DFT results

| formula | case | functional | remark | 0 K thermochemical threshold energy [eV] |
|---|---|---|---|---|
| gas-phase dissociative ionization e⁻ + Me2S2 → CH3SS⁺ + CH3 + 2 e⁻ | parent molecule: dimethyl disulfide | r2SCAN-D4//ωB97X-D3(BJ) | not checked against measurements | 10.90 |